Cu3Al (#44), constrained to the Ag3Al lattice | PET-OMat-S (machine-learned potential) (remark: without LO-TO splitting) | ω_max(Γ): 111 cm-1
BaHfPb2O6 (#99) | PBEsol0 (remark: without LO-TO splitting) | ω_max(Γ): 737 cm-1
Ge2Sn4Se5Te (P3m1) | PBEsol (remark: without LO-TO splitting) | ω_max(Γ): 169 cm-1
SrCa2SSe2 (Immm), -3.6% biaxial strain in the (001) plane, other dimensions held | HSE06 (remark: without LO-TO splitting) | ω_max(Γ): 268 cm-1
PbNbP2O8 (#12), constrained to the BaNbP2O8 lattice | r2SCAN (remark: without LO-TO splitting) | ω_max(Γ): 1150 cm-1
Pb4SSe2Te (#160), +3% biaxial strain in (11-20), no Poisson relaxation | PET-OMat-S (machine-learned potential) (remark: without LO-TO splitting) | ω_max(Γ): 190 cm-1
PdAuSn (#216) | r2SCAN (remark: without LO-TO splitting) | ω_max(Γ): 160 cm-1
Ti2PtPd (#65) | MACE-MPA-0 (machine-learned potential) (remark: without LO-TO splitting) | ω_max(Γ): 253 cm-1